First-principles data

Crystal; Space group; Case; Theory; Remark; Result
SrZrSi3O9; P-6c2, No. 188; -; r2SCAN; -; "Frohlich constant for electrons 3.35; e⁻ polaron binding energy 225 meV; electron polaron mass 1.7 mₑ; Fröhlich coupling constant α for holes 7.61; average LO phonon energy 64 meV"
NiIn2GeO6; R3, No. 146; -; r2SCAN+U and HSE06; signs depend on the cell's orientation; "piezoelectric constant e11 -0.11 C m⁻²; piezoelectric constant e14 0.11 C m⁻²; piezoelectric constant e15 -0.20 C m⁻²; piezoelectric constant e22 0.07 C m⁻²; piezoelectric constant e31 -0.56 C m⁻²; piezoelectric constant e33 -1.76 C m⁻²"
ReO2F3; P21/c; -; r2SCAN and r2SCAN+rVV10; -; highest polar longitudinal optical phonon frequency 1080 cm^-1
intermetallic Ba2SrBi2; Cmc21, No. 36; -; r2SCAN+rVV10 and r2SCAN; -; "strongest infrared line wavenumber 81 cm^-1; maximum IR mode intensity 162 km/mol; total intensity of the IR-active modes 606 km/mol; highest polar longitudinal optical phonon frequency 148 cm^-1"
lanthanum silver aluminum sulfide (La2AgAlS5); Cmc21, No. 36; -; r2SCAN; -; highest polar longitudinal optical phonon frequency 475 cm^-1
indium orthoarsenate; I41/amd, No. 141; at 300 K; r2SCAN; -; "phonon frequency below which 50% of the heat is carried for a grain size of 100 nm 94 cm^-1; phonon frequency below which 90% of the heat is carried for a grain size of 100 nm 226 cm^-1"
intermetallic NiIrZn2; P4/mmm, No. 123; -; PBEsol+SOC; -; phonon energy at 50% accumulation of the 77 K electrical resistivity 10 meV
Er4Ni2InGe4; C2/m; -; r2SCAN; -; "electron-phonon coupling strength 0.27; relative contribution of the three lowest phonon branches to λ 12 %; critical temperature for superconductivity with the 4f electrons treated as nonmagnetic 0.00 K; superconducting transition temperature from an anisotropic calculation without 4f moments 0.00 K; γ (with electron-phonon mass enhancement) 9.1 mJ/(K² mol of formula units); N(E_F) for both spins 0.28 per eV per atom"